Simulation summary

Q: What does r²SCAN give for grain-boundary Mg in fcc Cu, S11 (332)[1-10] symmetric tilt boundary (Cu substitutional site, 1.1 Å off the boundary plane, 1 solute/1.20 nm²) (remark: this method missed its lab check)?
A: The segregation energy relative to a substitutional site in bulk Cu (negative = favorable segregation) is -0.32 eV.